DFT results

- C₁₀H₁₂O₈ (space group No. 2): MGGAC calculated band gap 3.6 eV
- ordered Mg₀.₁₂₅Zn₀.₈₇₅Te (space group No. 121): HSE calculated band gap 2.3 eV
- SiPH₆F (space group No. 160): RS-DDH calculated band gap 8.2 eV
- hexagonal gadolinium oxide (space group No. 164): optB86b-vdW+U+SOC calculated band gap 3.8 eV; vs measured: Gd2O3 (bixbyite, Ia-3): band gap 5.3 eV
- TiTaIrNi₅ (space group No. 25), -1% equibiaxial strain in (010): HSE calculated band gap 0.0 eV
- AgCuHgGeS₄ (space group No. 82): sX-LDA calculated band gap 1.1 eV
- WRu (space group Pm-3m): AM05+SOC calculated band gap 0.0 eV; vs measured: WRu (phase not stated): band gap 0 eV (a metal, no gap)
- FeIr₈ (space group No. 139), +3% (001) biaxial strain, out-of-plane dimension fixed: HSE calculated band gap 0.0 eV
- ordered Cs₀.₅Rb₀.₅H (space group No. 123), -2.4% equibiaxial strain in (110): HSE06@PBE calculated band gap 3.6 eV
- CH₃N₃O₂Se (space group No. 2), under 8 GPa pressure: HSE06+D3(BJ) calculated band gap 4.8 eV
- Lu₂S₂Te (space group No. 71): HSE calculated band gap 2.5 eV
- NiN₄H₆O₄ (space group No. 12), under 4 GPa pressure: revPBE0 calculated band gap 4.2 eV
- C₁₄H₁₂N₂Se₄ (space group No. 2), under 2 GPa pressure: HSE06+D3(BJ) calculated band gap 1.0 eV
- hexagonal vanadium disilicide, -0.5% equibiaxial strain in (112̄0): r²SCAN calculated band gap 0.0 eV; vs measured: unstrained VSi2 (P6222): band gap 0 eV (a metal, no gap)
- Sr₂WTiO₆ (space group No. 12), -2.4% strain along [100], no Poisson relaxation: optB88-vdW calculated band gap 0.0 eV
- silica (SiO₂) (space group No. 164): PBEsol+D3(BJ) calculated band gap 6.2 eV; vs measured: SiO2 (amorphous, fused silica): band gap 9.0 eV (298 K)